Within DFT (r2SCAN), a (001)-oriented monoclinic Ca2 In1 Ir2 Sn3 surface in Cm, monoclinic (outermost layer Sn, subsurface CaIr and In and, on the other side, outermost layer Sn, subsurface CaIr and Sn) is found to have a mean surface excess energy per unit area of 0.97 J/m² and an average tensile surface stress (τ11 + τ22)/2 of 0.8 N/m.
a (001)-oriented tetragonal Cu4 Sc3 Zr1 surface in P4/mmm, tetragonal (outermost layer Cu, subsurface Sc, Cu, Sc, Cu and Zr and, on the other side, outermost layer Sc, subsurface Cu and Zr) was studied in DFT (r2SCAN), where its mean surface excess energy per unit area equals 1.72 J/m² and its average tensile surface stress (τ11 + τ22)/2 equals 0.9 N/m.
Within DFT (r2SCAN), a (001)-oriented monoclinic Ni5 Pt1 surface in C2/m, monoclinic (outermost layer 3 Ni, subsurface Ni2Pt and, on the other side, outermost layer Ni2Pt, subsurface 3 Ni) is found to have a mean surface excess energy per unit area of 1.97 J/m² and an average tensile surface stress (τ11 + τ22)/2 of 2.2 N/m.
Within DFT (r2SCAN), a (011)-oriented orthorhombic Ir1 O16 Ru7 surface in Immm, orthorhombic (outermost layer half a plane of Ru, subsurface O and IrO2 and, on the other side, outermost layer half a plane of Ru, subsurface O, RuO2, O, Ru, O, RuO2, O, Ru, O and RuO2) is found to have a mean surface excess energy per unit area of 1.95 J/m² and an average tensile surface stress (τ11 + τ22)/2 of -0.4 N/m.
a (10-10)-oriented hexagonal Co6 Ge6 Hf1 surface in P6/mmm, hexagonal (outermost layer half a plane of Ge, subsurface 4 Co and, on the other side, outermost layer half a plane of Ge, subsurface HfCo2Ge2) was studied in DFT (r2SCAN), where its mean surface excess energy per unit area equals 1.72 J/m² and its average tensile surface stress (τ11 + τ22)/2 equals 1.9 N/m.
a (10-11)-oriented rhombohedral Al10 Ba7 surface in R-3m, rhombohedral (outermost layer Ba, subsurface Ba, 2 Al and Al and, on the other side, outermost layer Ba, subsurface 2 Al and Al) was studied in DFT (r2SCAN), where its mean surface excess energy per unit area equals 0.72 J/m² and its average tensile surface stress (τ11 + τ22)/2 equals 0.6 N/m.
Within r2SCAN+rVV10, the (001) surface of FeSb2Se4 in C2/m (ending in Se over Sb) is found to have a mean surface excess energy per unit area of 0.21 J/m² and an average tensile surface stress (τ11 + τ22)/2 of 0.3 N/m.
Within DFT (r2SCAN), a (110)-oriented tetragonal Ge3 Ta5 surface in I4/mcm, tetragonal (outermost layer 2 Ge, subsurface 2 Ta and, on the other side, outermost layer 2 Ta, subsurface Ge) is found to have a mean surface excess energy per unit area of 2.31 J/m² and an average tensile surface stress (τ11 + τ22)/2 of 3.9 N/m.